Relaxed structures from a DFT study of an O vacancy near the interface of HfO2 on Ga-terminated GaAs(001)

They can include metastable forms and reference structures, such as a clean host or a free molecule. Learned potentials proposed many of the starting structures, and made any amorphous part.

A periodic cell (As40Ga48H2Hf38O86, charge +1, net moment 1 μB), relaxed in r2SCAN:
214
Lattice="11.3358 0 0 0 11.3358 0 0.2078 -0.655 27.7449" pbc="T T T"
Ga 5.941 2.396 0.016
Ga 5.454 8.206 0.245
Ga 8.232 0.068 0.287
Ga 3.312 10.757 0.276
Ga 2.583 5.491 0.424
Ga 11 2.934 0.457
Ga 0.415 8.107 0.557
Ga 8.701 5.393 0.769
As 4.372 1.233 1.569
As 7.152 9.59 1.61
As 7.079 3.925 1.729
As 9.851 1.238 1.751
As 1.365 3.997 1.839
As 4.223 6.77 1.77
As 1.639 9.732 1.812
As 10.096 6.953 1.936
Ga 2.937 2.577 3.105
Ga 5.779 11.109 3.05
Ga 0.084 11.158 3.111
Ga 8.522 2.633 3.25
Ga 5.717 5.413 3.154
Ga 8.581 8.382 3.209
Ga 0.092 5.475 3.342
Ga 2.904 8.247 3.262
As 7.154 6.877 4.548
As 1.495 1.218 4.554
As 7.128 1.178 4.599
As 4.305 4.027 4.58
As 4.355 9.734 4.557
As 10.022 9.78 4.598
As 9.953 4.05 4.655
As 1.517 6.884 4.715
Ga 0.092 2.637 6.013
Ga 5.744 2.637 6.012
Ga 8.548 5.497 6.042
Ga 5.76 8.318 5.988
Ga 2.914 11.134 5.995
Ga 8.598 11.174 6.034
Ga 2.951 5.461 6.069
Ga 0.078 8.35 6.053
As 4.328 1.232 7.413
As 1.505 4.05 7.432
As 9.977 6.929 7.432
As 7.166 9.743 7.41
As 10.017 1.253 7.463
As 7.149 4.073 7.468
As 4.361 6.92 7.457
As 1.503 9.757 7.475
Ga 5.762 -0.16 8.835
Ga 2.957 2.672 8.841
Ga 0.082 5.497 8.808
Ga 8.567 8.352 8.845
Ga 0.087 -0.151 8.911
Ga 8.604 2.675 8.893
Ga 5.765 5.523 8.911
Ga 2.939 8.339 8.892
As 1.5 6.865 10.244
As 7.172 1.239 10.288
As 1.569 1.289 10.274
As 4.341 4.083 10.304
As 10.023 4.139 10.287
As 7.172 6.988 10.315
As 4.372 9.793 10.294
As 9.93 9.777 10.28
Ga 0.198 2.76 11.647
Ga 11.363 8.292 11.567
Ga 2.992 -0.092 11.722
Ga 5.781 2.668 11.713
Ga 2.909 5.485 11.734
Ga 8.611 5.587 11.701
Ga 8.495 -0.195 11.797
Ga 5.795 8.444 11.771
As 10.094 1.324 12.938
As 1.498 9.697 12.869
As 7.196 4.169 13.107
As 4.346 6.981 13.061
As 4.412 1.314 13.238
As 1.54 4.073 13.248
As 9.978 7 13.152
As 7.069 9.81 13.386
Ga 11.216 10.903 14.132
Ga 8.605 2.609 14.3
Ga 5.594 5.438 14.443
Ga 0.305 5.814 14.443
Ga 2.779 8.287 14.369
Ga 3.263 2.938 14.666
Ga 8.759 8.534 14.664
Ga 6.015 0.309 14.857
O 7.556 1.314 15.04
O 1.603 7.018 15.046
O 9.83 10.011 15.011
O 4.286 4.37 15.297
H 3.282 9.325 15.451
O 0.633 -0.111 15.807
O 9.084 2.988 16.083
O 5.982 6.04 16.149
O 3.152 1.994 16.209
O 11.2 5.43 16.224
O 8.258 7.777 16.314
O 10.898 8.165 16.525
O 5.533 9.054 16.646
O 5.879 0.796 16.698
O 3.433 7.218 16.995
Hf 10.501 10.26 17.013
Hf 1.725 0.926 17.132
Hf 7.865 1.526 17.145
Hf 1.354 6.986 17.112
O 0.815 2.766 17.183
Hf 4.237 5.253 17.21
O 8.784 -0.145 17.319
Hf 10.471 3.856 17.266
O 3.427 -0.198 17.442
Hf 6.482 7.568 17.378
Hf 3.77 9.194 17.603
O 2.225 5.168 17.659
O 1.683 8.959 17.787
Hf 9.707 7.416 17.902
Hf 4.629 1.487 18.159
O 9.316 5.4 18.186
O 11.392 0.33 18.28
O 4.108 3.535 18.315
O 9.263 2.378 18.623
O 5.33 6.186 18.632
O 6.647 2.153 18.756
O 10.307 9.219 18.804
Hf 1.999 3.602 18.902
O 0.165 6.942 18.896
O 7.898 7.976 18.853
O 2.471 1.604 19.066
O 11.333 4.003 19.175
O 4.892 8.632 19.236
Hf 0.883 9.013 19.689
O 4.874 0.375 19.75
Hf 10.539 1.238 19.924
O 2.54 7.316 20.02
Hf 9.766 4.967 20.111
O 2.647 10.103 20.119
O 7.805 4.589 20.426
Hf 4.512 6.812 20.434
Hf 7.735 2.499 20.464
O 8.777 0.727 20.722
O 2.293 4.511 20.697
O 0.189 10.813 20.721
Hf 7.98 8.288 20.803
Hf 4.775 10.03 20.772
O 0.733 1.95 21.14
O 9.772 3.058 21.11
O 9.353 6.781 21.054
O 6.45 7.041 21.116
Hf 2.244 0.465 21.165
O 5.075 4.857 21.204
O 6.716 9.881 21.337
Hf 1.516 6.46 21.524
O 11.214 5.257 21.608
O 0.505 8.261 21.57
O 9.202 9.6 21.708
O 3.467 2.068 21.913
O 4.369 8.331 21.953
Hf 6.834 5.261 22.114
O 3.979 -0.274 22.29
Hf 3.56 4.008 22.273
O 3.273 6.16 22.407
Hf 7.941 -0.238 22.457
Hf 11.346 3.322 22.491
O 7.257 3.292 22.556
Hf 11.044 10.006 22.657
O 1.54 -0.402 22.875
Hf 10.072 6.497 23.078
O 7.986 6.636 23.184
O 9.819 0.275 23.274
O 1.846 3.85 23.42
Hf 4.453 1.145 23.596
O 9.971 4.463 23.626
O 0.759 6.567 23.589
O 6.483 1.004 23.701
O 10.174 8.447 23.75
Hf 4.199 7.487 23.774
O 5.616 5.796 23.899
O 4.722 3.309 23.953
O 11.445 2.179 24.12
O 7.74 10.186 24.265
Hf 7.192 2.715 24.521
O 2.612 8.437 24.638
O 2.772 1.309 24.747
O 5.838 8.215 24.661
O 4.549 -0.576 24.864
O 11.492 10.334 24.853
Hf 2.348 10.465 24.866
O 7.591 4.626 25.134
O 3.369 5.989 25.112
Hf 7.293 6.737 25.119
Hf 10.396 0.764 25.19
O 8.971 2.3 25.287
Hf 1.676 2.934 25.304
O 9.513 6.491 25.259
Hf 1.472 6.58 25.449
Hf 9.724 4.455 25.65
Hf 4.881 4.655 25.593
Hf 6.29 9.989 25.566
O 0.502 4.712 25.699
Hf 9.877 8.793 25.657
O 5.912 2.784 26.222
O 7.92 8.398 26.21
O 0.441 1.744 26.508
O 11.469 7.911 26.523
O 9.584 10.65 26.543
O 3.209 3.848 26.567
O 5.89 6.174 26.631
O 2.322 10.575 26.767
O 6.97 0.156 27.059
H 8.455 5.497 27.186
O 4.951 9.103 27.227
O 10.056 3.602 27.538
O 1.877 6.306 27.517

A periodic cell (As40Ga48H2Hf38O86), relaxed in r2SCAN:
214
Lattice="11.3358 0 0 0 11.3358 0 0.2078 -0.655 27.7449" pbc="T T T"
Ga 8.241 0.041 0.301
Ga 5.463 8.147 0.284
Ga 3.307 10.736 0.33
Ga 2.618 5.438 0.427
Ga 11.012 2.894 0.469
Ga 0.435 8.051 0.582
Ga 8.688 5.323 0.763
As 4.391 1.205 1.586
As 7.158 9.547 1.615
As 7.045 3.88 1.721
As 9.847 1.21 1.763
As 1.377 3.953 1.831
As 4.224 6.717 1.796
As 1.637 9.69 1.831
As 10.077 6.909 1.909
Ga 5.772 11.066 3.049
Ga 2.935 2.519 3.113
Ga 0.089 11.135 3.129
Ga 5.742 5.384 3.179
Ga 8.577 8.336 3.212
Ga 8.515 2.621 3.252
Ga 0.085 5.437 3.324
Ga 2.92 8.223 3.283
As 7.125 1.142 4.586
As 1.491 1.189 4.583
As 4.297 3.993 4.573
As 7.158 6.856 4.578
As 4.362 9.707 4.58
As 10.012 9.746 4.591
As 9.955 4.027 4.662
As 1.508 6.846 4.699
Ga 0.091 2.619 6.023
Ga 5.743 2.608 6.001
Ga 0.082 8.326 6.045
Ga 5.765 8.299 6.007
Ga 2.921 11.112 6.006
Ga 8.596 11.155 6.031
Ga 2.953 5.436 6.065
Ga 8.554 5.473 6.055
As 4.326 1.217 7.43
As 1.507 4.032 7.447
As 9.98 6.913 7.443
As 7.167 9.73 7.428
As 10.008 1.239 7.46
As 7.143 4.042 7.461
As 4.361 6.897 7.457
As 1.504 9.733 7.469
Ga 5.769 -0.162 8.849
Ga 0.092 5.491 8.819
Ga 0.088 -0.164 8.892
Ga 2.964 2.667 8.86
Ga 8.595 2.658 8.891
Ga 5.763 5.495 8.901
Ga 2.945 8.325 8.884
Ga 8.577 8.345 8.856
As 7.171 1.238 10.317
As 1.552 1.28 10.278
As 4.348 4.077 10.335
As 10.019 4.127 10.29
As 1.511 6.861 10.264
As 7.17 6.963 10.306
As 4.365 9.785 10.301
As 9.941 9.779 10.291
Ga 11.37 8.293 11.565
Ga 2.995 -0.076 11.714
Ga 5.765 2.647 11.731
Ga 0.196 2.76 11.651
Ga 2.906 5.472 11.745
Ga 8.616 5.582 11.693
Ga 5.817 8.441 11.744
Ga 8.489 -0.213 11.791
As 10.083 1.32 12.95
As 1.492 9.714 12.878
As 7.201 4.158 13.109
As 4.355 6.982 13.053
As 9.983 7.008 13.148
As 4.402 1.295 13.272
As 1.539 4.06 13.278
As 7.055 9.813 13.382
Ga 11.213 10.917 14.15
Ga 8.588 2.592 14.315
Ga 2.793 8.304 14.341
Ga 5.594 5.425 14.418
Ga 0.319 5.832 14.42
Ga 8.76 8.565 14.615
Ga 3.268 2.924 14.686
Ga 5.982 0.257 14.921
O 9.805 10.054 15.048
O 7.501 1.341 15.092
O 1.614 7.04 15.05
O 4.295 4.365 15.316
H 3.285 9.342 15.45
O 0.615 -0.085 15.851
O 9.077 2.985 16.119
O 5.99 6.038 16.131
O 11.191 5.487 16.226
O 3.152 2.012 16.27
O 8.282 7.778 16.279
O 10.931 8.23 16.531
O 5.567 9.069 16.635
O 5.865 0.802 16.786
O 3.443 7.239 16.981
Hf 10.464 10.318 17.03
Hf 1.364 7.022 17.094
Hf 1.703 0.956 17.168
Hf 7.814 1.556 17.16
O 0.805 2.801 17.171
Hf 10.473 3.912 17.235
Hf 4.24 5.277 17.196
Hf 6.514 7.563 17.326
O 8.746 -0.104 17.388
O 3.404 -0.179 17.505
O 2.223 5.203 17.639
Hf 3.789 9.216 17.552
O 1.706 8.968 17.822
Hf 9.714 7.442 17.851
Hf 4.596 1.525 18.195
O 9.309 5.437 18.155
O 11.328 0.418 18.325
O 4.092 3.581 18.337
O 5.342 6.233 18.613
O 9.18 2.416 18.709
O 6.59 2.267 18.762
O 7.907 7.99 18.817
O 10.296 9.244 18.806
Hf 1.99 3.641 18.881
O 11.476 6.956 18.908
O 2.451 1.642 19.09
O 11.334 4.071 19.134
O 4.846 8.684 19.239
Hf 0.869 9.017 19.694
O 4.878 0.446 19.824
Hf 10.452 1.217 20.008
O 2.532 7.324 20.028
Hf 9.831 5.072 20.084
O 2.608 10.133 20.165
Hf 7.756 2.686 20.36
O 7.848 4.711 20.357
Hf 4.511 6.849 20.407
O 2.264 4.522 20.693
O 11.45 10.814 20.738
Hf 7.985 8.314 20.758
Hf 4.753 10.056 20.782
O 8.58 0.881 20.87
O 0.675 1.945 21.138
O 9.795 3.147 21.072
O 9.376 6.847 21.073
O 6.464 7.074 21.089
Hf 2.222 0.497 21.176
O 5.08 4.893 21.167
O 6.713 9.898 21.323
O 11.23 5.302 21.622
Hf 1.533 6.484 21.554
O 0.523 8.282 21.591
O 9.203 9.598 21.722
O 3.461 2.07 21.893
O 4.381 8.341 21.948
Hf 6.831 5.319 22.105
Hf 3.567 4.018 22.235
O 3.947 -0.28 22.328
O 7.252 3.329 22.404
O 3.289 6.161 22.407
Hf 7.959 -0.333 22.55
Hf 11.357 3.357 22.494
Hf 11.071 9.99 22.683
O 1.518 -0.368 22.872
Hf 10.077 6.509 23.1
O 7.994 6.658 23.186
O 9.825 0.227 23.305
O 6.509 1.07 23.373
O 1.858 3.857 23.404
Hf 4.469 1.161 23.582
O 9.972 4.463 23.61
O 0.766 6.595 23.611
Hf 4.215 7.486 23.773
O 10.153 8.462 23.779
O 4.724 3.319 23.87
O 5.633 5.786 23.863
O 11.437 2.183 24.104
O 7.659 10.228 24.33
Hf 7.23 2.71 24.408
O 2.653 8.459 24.622
O 2.777 1.308 24.725
O 5.851 8.181 24.679
O 4.628 -0.511 24.888
O 0.203 10.324 24.866
Hf 2.37 10.477 24.87
O 7.612 4.595 25.028
O 3.395 5.987 25.096
Hf 7.311 6.716 25.13
Hf 10.421 0.747 25.214
O 8.966 2.263 25.239
Hf 1.681 2.92 25.295
O 9.538 6.462 25.257
Hf 1.496 6.545 25.471
Hf 4.902 4.623 25.553
Hf 9.73 4.422 25.652
O 0.509 4.694 25.685
Hf 9.916 8.764 25.7
Hf 6.242 9.929 25.678
O 5.936 2.703 26.032
O 7.959 8.358 26.207
O 0.461 1.719 26.497
O 3.232 3.818 26.518
O 11.514 7.881 26.528
O 9.609 10.629 26.535
O 5.917 6.107 26.611
O 2.375 10.566 26.759
O 6.973 0.083 27.047
H 8.463 5.389 27.122
O 4.932 9.04 27.241
O 10.062 3.55 27.513
O 1.895 6.252 27.518
Ga 6.128 1.709 27.678

A periodic cell (As40Ga48H2Hf38O86, charge +2), relaxed in r2SCAN:
214
Lattice="11.3358 0 0 0 11.3358 0 0.2078 -0.655 27.7449" pbc="T T T"
Ga 8.249 0.045 0.317
Ga 5.461 8.156 0.274
Ga 3.3 10.734 0.315
Ga 2.598 5.455 0.427
Ga 11.008 2.905 0.462
Ga 0.423 8.066 0.576
Ga 8.698 5.347 0.748
As 4.377 1.218 1.568
As 7.154 9.561 1.62
As 7.067 3.898 1.712
As 9.859 1.219 1.765
As 1.367 3.971 1.838
As 4.219 6.735 1.784
As 1.631 9.702 1.827
As 10.08 6.918 1.919
Ga 2.936 2.55 3.111
Ga 0.081 11.134 3.13
Ga 5.778 11.09 3.056
Ga 5.718 5.383 3.163
Ga 8.579 8.349 3.216
Ga 8.513 2.613 3.25
Ga 0.084 5.451 3.337
Ga 2.904 8.225 3.276
As 1.492 1.198 4.561
As 7.123 1.16 4.601
As 4.3 4.003 4.584
As 7.15 6.852 4.553
As 4.353 9.717 4.561
As 10.014 9.753 4.603
As 9.945 4.032 4.653
As 1.506 6.861 4.713
Ga 0.084 2.621 6.016
Ga 5.738 2.617 6.019
Ga 8.544 5.479 6.048
Ga 5.756 8.298 5.992
Ga 2.91 11.115 6.002
Ga 8.591 11.155 6.038
Ga 2.943 5.442 6.07
Ga 0.073 8.33 6.058
As 4.319 1.216 7.42
As 1.495 4.036 7.436
As 9.969 6.913 7.436
As 7.156 9.727 7.414
As 10.007 1.239 7.463
As 7.141 4.058 7.471
As 4.351 6.904 7.457
As 1.495 9.742 7.478
Ga 5.752 -0.175 8.841
Ga 2.947 2.659 8.845
Ga 0.074 5.485 8.813
Ga 8.56 8.34 8.847
Ga 0.08 -0.161 8.909
Ga 8.595 2.663 8.895
Ga 5.755 5.509 8.911
Ga 2.931 8.326 8.893
As 1.491 6.857 10.247
As 7.16 1.23 10.29
As 1.555 1.282 10.279
As 4.332 4.072 10.308
As 10.012 4.129 10.292
As 7.16 6.979 10.315
As 4.356 9.784 10.3
As 9.92 9.772 10.279
Ga 11.356 8.293 11.562
Ga 2.974 -0.099 11.725
Ga 5.771 2.657 11.717
Ga 0.184 2.753 11.652
Ga 2.898 5.476 11.732
Ga 8.6 5.581 11.7
Ga 8.487 -0.197 11.794
Ga 5.783 8.435 11.766
As 1.476 9.701 12.884
As 10.084 1.317 12.952
As 7.191 4.158 13.11
As 4.335 6.973 13.06
As 9.968 7.008 13.144
As 4.39 1.309 13.246
As 1.529 4.065 13.254
As 7.051 9.815 13.379
Ga 11.198 10.903 14.161
Ga 8.595 2.601 14.313
Ga 5.574 5.415 14.428
Ga 0.301 5.824 14.419
Ga 2.773 8.289 14.359
Ga 8.748 8.553 14.638
Ga 3.24 2.921 14.682
Ga 5.989 0.303 14.857
O 1.591 7.027 15.047
O 9.789 10.041 15.044
O 7.521 1.324 15.058
O 4.268 4.355 15.305
H 3.264 9.336 15.448
O 0.597 -0.102 15.853
O 9.073 2.968 16.115
O 5.969 6.027 16.133
O 3.126 1.979 16.235
O 11.184 5.457 16.211
O 8.256 7.77 16.284
O 10.903 8.208 16.532
O 5.537 9.056 16.63
O 5.842 0.792 16.713
O 3.421 7.227 16.976
Hf 10.45 10.3 17.04
Hf 7.807 1.537 17.144
Hf 1.343 7.006 17.102
Hf 1.686 0.94 17.17
O 0.803 2.788 17.176
Hf 10.469 3.895 17.241
Hf 4.22 5.262 17.198
Hf 6.485 7.557 17.336
O 8.726 -0.126 17.377
O 3.393 -0.194 17.491
Hf 3.768 9.199 17.568
O 2.209 5.192 17.657
O 1.683 8.956 17.82
Hf 9.692 7.431 17.866
Hf 4.586 1.496 18.171
O 9.304 5.42 18.157
O 11.309 0.406 18.327
O 4.078 3.55 18.314
O 5.319 6.21 18.615
O 6.58 2.228 18.734
O 9.163 2.395 18.71
O 7.886 7.98 18.822
O 10.282 9.231 18.815
Hf 1.984 3.622 18.895
O 11.462 6.943 18.906
O 2.449 1.621 19.088
O 11.326 4.05 19.141
O 4.848 8.661 19.237
Hf 0.86 9.002 19.7
O 4.879 0.42 19.8
Hf 10.443 1.203 20.017
O 2.523 7.311 20.031
Hf 9.82 5.052 20.087
O 2.604 10.119 20.158
Hf 7.74 2.662 20.346
O 7.834 4.685 20.362
Hf 4.504 6.83 20.414
O 2.271 4.502 20.709
O 11.448 10.802 20.743
Hf 7.971 8.3 20.765
Hf 4.752 10.041 20.778
O 8.564 0.865 20.874
O 0.673 1.934 21.141
O 9.785 3.125 21.075
O 9.362 6.83 21.07
O 6.454 7.055 21.093
Hf 2.219 0.482 21.175
O 5.076 4.873 21.181
O 6.705 9.886 21.344
O 11.224 5.288 21.621
Hf 1.528 6.47 21.558
O 0.508 8.265 21.596
O 9.193 9.584 21.735
O 3.459 2.061 21.911
O 4.372 8.33 21.95
Hf 6.83 5.297 22.11
O 3.947 -0.291 22.32
Hf 3.568 4.008 22.255
O 7.246 3.307 22.424
O 3.283 6.151 22.418
Hf 11.35 3.347 22.491
Hf 7.959 -0.34 22.555
Hf 11.066 9.979 22.686
O 1.518 -0.383 22.879
Hf 10.069 6.508 23.093
O 7.984 6.651 23.188
O 9.83 0.23 23.296
O 6.498 1.048 23.415
O 1.856 3.845 23.418
Hf 4.457 1.138 23.588
O 9.96 4.461 23.607
O 0.756 6.581 23.614
Hf 4.209 7.485 23.774
O 10.15 8.454 23.788
O 4.756 3.3 23.915
O 5.619 5.793 23.875
O 11.424 2.19 24.119
Hf 7.191 2.702 24.433
O 7.696 10.234 24.362
O 2.637 8.448 24.634
O 2.769 1.302 24.737
O 5.846 8.197 24.68
O 4.616 -0.527 24.898
O 11.521 10.324 24.876
Hf 2.35 10.469 24.875
O 7.574 4.59 25.05
O 3.387 5.982 25.111
Hf 7.299 6.718 25.126
Hf 10.403 0.749 25.208
O 8.944 2.263 25.237
Hf 1.673 2.918 25.3
O 9.514 6.456 25.261
Hf 1.486 6.553 25.467
Hf 9.724 4.42 25.636
Hf 4.89 4.633 25.572
O 0.499 4.695 25.694
Hf 9.892 8.769 25.703
Hf 6.25 9.937 25.675
O 5.931 2.694 26.135
O 7.938 8.359 26.228
O 0.449 1.718 26.504
O 3.227 3.827 26.548
O 11.488 7.881 26.535
O 5.904 6.127 26.627
O 9.598 10.632 26.557
O 2.355 10.566 26.769
O 6.975 0.114 27.093
H 8.447 5.413 27.135
O 4.939 9.056 27.253
O 10.052 3.553 27.514
O 1.885 6.269 27.524
Ga 6.152 1.717 27.735

A periodic cell (As40Ga48H2Hf38O86, charge +2), relaxed in HSE06:
214
Lattice="11.3358 0 0 0 11.3358 0 0.2078 -0.655 27.7449" pbc="T T T"
Ga 8.257 0.03 0.319
Ga 5.468 8.141 0.278
Ga 3.312 10.722 0.325
Ga 2.602 5.438 0.43
Ga 11.018 2.89 0.466
Ga 0.438 8.048 0.581
Ga 8.717 5.328 0.76
As 4.395 1.206 1.576
As 7.165 9.544 1.621
As 7.079 3.879 1.719
As 9.869 1.202 1.77
As 1.378 3.954 1.847
As 4.228 6.717 1.789
As 1.645 9.685 1.837
As 10.096 6.904 1.932
Ga 2.953 2.534 3.116
Ga 0.094 11.119 3.132
Ga 5.793 11.075 3.059
Ga 5.732 5.367 3.166
Ga 8.591 8.337 3.221
Ga 8.526 2.597 3.258
Ga 0.1 5.435 3.348
Ga 2.92 8.208 3.284
As 7.136 1.143 4.608
As 1.507 1.182 4.563
As 4.314 3.988 4.589
As 7.163 6.836 4.555
As 4.37 9.703 4.565
As 10.028 9.74 4.607
As 9.959 4.016 4.659
As 1.521 6.846 4.722
Ga 0.102 2.606 6.019
Ga 5.754 2.604 6.024
Ga 5.772 8.285 5.995
Ga 2.926 11.101 6.004
Ga 8.607 11.142 6.044
Ga 2.961 5.428 6.077
Ga 8.559 5.465 6.052
Ga 0.088 8.318 6.063
As 4.335 1.201 7.423
As 1.512 4.021 7.44
As 9.985 6.9 7.44
As 7.173 9.713 7.418
As 10.025 1.226 7.468
As 7.157 4.044 7.476
As 4.369 6.892 7.461
As 1.511 9.729 7.482
Ga 5.77 -0.188 8.843
Ga 2.966 2.645 8.848
Ga 0.091 5.472 8.815
Ga 0.098 -0.173 8.914
Ga 8.614 2.651 8.898
Ga 5.774 5.499 8.915
Ga 2.95 8.315 8.896
Ga 8.579 8.329 8.853
As 1.509 6.847 10.249
As 7.18 1.217 10.291
As 1.574 1.268 10.285
As 4.352 4.06 10.308
As 10.029 4.117 10.296
As 7.177 6.969 10.321
As 4.375 9.771 10.305
As 9.938 9.764 10.285
Ga 11.377 8.284 11.564
Ga 2.997 -0.11 11.729
Ga 5.793 2.648 11.714
Ga 0.203 2.742 11.655
Ga 2.917 5.464 11.729
Ga 8.619 5.571 11.702
Ga 8.504 -0.208 11.799
Ga 5.806 8.429 11.774
As 1.498 9.692 12.889
As 10.101 1.307 12.957
As 7.211 4.145 13.111
As 4.357 6.957 13.058
As 9.988 6.998 13.144
As 4.413 1.302 13.243
As 1.549 4.056 13.252
As 7.072 9.809 13.388
Ga 11.219 10.894 14.171
Ga 8.618 2.594 14.326
Ga 5.589 5.394 14.431
Ga 0.323 5.816 14.423
Ga 2.793 8.269 14.36
Ga 8.774 8.541 14.646
Ga 3.256 2.91 14.681
Ga 6.011 0.307 14.858
O 7.54 1.324 15.069
O 1.605 7.02 15.05
O 9.814 10.027 15.051
O 4.277 4.345 15.305
H 3.294 9.332 15.441
O 0.605 -0.101 15.864
O 9.094 2.962 16.126
O 5.987 6 16.135
O 3.128 1.961 16.225
O 11.206 5.442 16.212
O 8.283 7.746 16.285
O 10.925 8.203 16.543
O 5.565 9.025 16.645
O 5.86 0.787 16.713
O 3.435 7.216 16.966
Hf 10.467 10.294 17.046
Hf 1.361 6.999 17.106
Hf 1.705 0.931 17.181
Hf 7.823 1.529 17.151
O 0.823 2.781 17.202
Hf 4.232 5.252 17.198
Hf 10.489 3.891 17.25
Hf 6.515 7.526 17.334
O 8.75 -0.127 17.381
O 3.411 -0.207 17.494
Hf 3.791 9.184 17.559
O 2.228 5.19 17.673
O 1.713 8.939 17.835
Hf 9.717 7.424 17.873
Hf 4.604 1.479 18.178
O 9.328 5.412 18.165
O 11.33 0.391 18.339
O 4.088 3.537 18.308
O 5.326 6.209 18.612
O 6.598 2.216 18.738
O 9.176 2.381 18.723
O 7.907 7.963 18.823
O 10.304 9.222 18.817
Hf 2 3.614 18.9
O 0.145 6.943 18.906
O 2.473 1.616 19.09
O 11.34 4.05 19.148
O 4.834 8.654 19.25
Hf 0.878 8.989 19.709
O 4.908 0.397 19.795
Hf 10.454 1.187 20.024
Hf 9.831 5.037 20.097
O 2.527 7.301 20.055
O 2.609 10.118 20.181
Hf 7.755 2.649 20.351
O 7.846 4.668 20.368
Hf 4.511 6.828 20.417
O 2.279 4.491 20.723
Hf 7.98 8.289 20.767
Hf 4.754 10.032 20.785
O 11.46 10.792 20.761
O 8.577 0.857 20.886
O 9.796 3.113 21.079
O 9.365 6.812 21.08
O 6.467 7.041 21.088
Hf 2.216 0.467 21.204
O 0.677 1.92 21.15
O 5.077 4.873 21.191
O 6.716 9.871 21.341
O 11.227 5.276 21.633
Hf 1.533 6.457 21.574
O 0.514 8.252 21.6
O 9.196 9.57 21.743
O 3.462 2.051 21.931
O 4.391 8.31 21.958
Hf 6.836 5.289 22.107
O 3.954 -0.295 22.322
Hf 3.572 4 22.263
O 7.25 3.301 22.427
O 3.286 6.139 22.433
Hf 11.356 3.337 22.502
Hf 7.962 -0.355 22.558
Hf 11.069 9.96 22.696
O 1.526 -0.413 22.898
Hf 10.07 6.492 23.107
O 7.989 6.627 23.195
O 9.83 0.204 23.312
O 6.502 1.045 23.418
O 1.861 3.827 23.425
Hf 4.462 1.128 23.597
O 9.97 4.446 23.616
O 0.758 6.571 23.622
Hf 4.218 7.466 23.784
O 10.15 8.438 23.795
O 4.763 3.288 23.926
O 5.631 5.778 23.886
O 11.432 2.174 24.126
Hf 7.2 2.694 24.433
O 7.676 10.229 24.36
O 2.647 8.428 24.644
O 2.774 1.283 24.746
O 5.849 8.179 24.698
O 4.618 -0.543 24.901
O 0.186 10.305 24.886
Hf 2.361 10.45 24.889
O 7.586 4.575 25.064
O 3.4 5.967 25.119
Hf 7.306 6.702 25.131
Hf 10.41 0.734 25.213
O 8.953 2.254 25.236
Hf 1.677 2.9 25.305
O 9.519 6.439 25.263
Hf 1.495 6.534 25.473
Hf 9.731 4.401 25.643
Hf 4.9 4.619 25.581
O 0.508 4.676 25.696
Hf 9.906 8.753 25.71
Hf 6.254 9.918 25.682
O 5.945 2.684 26.142
O 7.949 8.348 26.223
O 0.454 1.703 26.509
O 11.495 7.855 26.544
O 3.237 3.815 26.554
O 5.917 6.114 26.635
O 9.602 10.615 26.56
O 2.367 10.545 26.779
O 6.981 0.099 27.105
H 8.467 5.4 27.14
O 4.951 9.045 27.272
O 10.063 3.538 27.52
O 1.891 6.251 27.527
Ga 6.165 1.705 27.737
